Computed values

Formula; Symmetry; System; Functional; Remark; Result
CaF2-type platinum dialuminide; -; -; DFT-PBEsol; doubtful; density of states within about 0.4 eV of the Fermi energy 0.347 states/eV per atom
V2PdN; R3m; -; DFT-r2SCAN; -; "density 8.027 g/cm³; average nearest-neighbor distance 2.159 Å; cell parameter a 2.862 Å; c-axis lattice parameter 19.45 Å; mean bond length between the V site and its 3 nearest neighbours 1.977 Å"
In3GaAs3Sb; R3m; -; DFT-r2SCAN; -; heat of formation -0.35 eV atom⁻¹
HfZrSnS6; Cm; +2% biaxial strain in the (001) plane, other dimensions held; r²SCAN+D3(BJ); -; "average nearest-neighbor distance 2.544 Å; smallest first-neighbour distance of zirconium 2.538 Å; longest Zr–X distance (X = first-shell neighbor) 2.678 Å"
SrIr3Ga2; P6/mmm; -; PET-OMat-S (machine-learned potential); -; heat of formation -0.46 eV atom⁻¹
MoTi5C4Si2; P3m1; -; SevenNet-l3i5 (machine-learned potential); without LO-TO splitting; highest optical phonon frequency at Γ 671 1/cm
InY2AlN4; I-4; -; MACE-MPA-0+D3(BJ) (machine-learned potential); -; heat of formation -1.10 eV atom⁻¹
Ga3AlP3As; R3m; -; N12; -; calculated E_gap 1.60 eV